Calculated properties

* MgO (Fm-3m), Pd on Mg's site, neutral, 2 unpaired electrons: r2SCAN + T-matrix and Boltzmann transport (remark: this method missed its lab check; leaves out scattering by the defect's spin or reorientation) κph (T = 300 K, n_def = 1 × 10¹⁷ cm⁻³) 53.7 W/(m K), κL at 300 K with 1 × 10¹⁸ defects/cm³ 53.5 W/(m K), lattice thermal conductivity κl (300 K, 1e19 defects/cm³) 51.3 W/(m K), lattice thermal conductivity at 300 K for a defect concentration of 1 × 10²⁰ cm⁻³ 40.9 W/(m K), κ_lat(300 K) at a defect concentration of 1×10²¹ cm⁻³ 19.8 W/(m K)
* C (Fd-3m), interstitial Li, neutral, 1 unpaired electron, 1e20 defects/cm³: PBEsol (partly with r2SCAN force constants) + T-matrix and Boltzmann transport (remark: the same calculation in r2SCAN missed its lab check; leaves out scattering by the defect's spin or reorientation; from a small supercell, whose images affect the defect strongly) LTC at 300 K with a 20 nm boundary MFP 65.9 W/(m K), LTC at 300 K with a 100 nm boundary MFP 188 W/(m K), LTC at 300 K with a 1000 nm boundary MFP 443 W/(m K)
* wurtzite AlN (P63mc), interstitial Co, charge -1, no free-carrier scattering, 1e20 defects/cm³, averaged over directions: r2SCAN + T-matrix and Boltzmann transport (remark: this method missed its lab check on dopants that give free carriers; the defect's scattering is probably a little low) κL (300 K, massless defect, IFC perturbation only) 192 W/(m K)
* 3C-SiC (F-43m), V on C's site, charge +1, 2 unpaired electrons, V relaxed off the site, like an interstitial beside a vacancy, no free-carrier scattering, 1e20 defects/cm³: HSE06 (partly with r2SCAN force constants) + T-matrix and Boltzmann transport (remark: the same calculation in r2SCAN missed its lab check on dopants that give free carriers; leaves out scattering by the defect's spin or reorientation; may not be converged in the phonon mesh) κL (300 K, defect mass perturbation only) 304 W/(m K)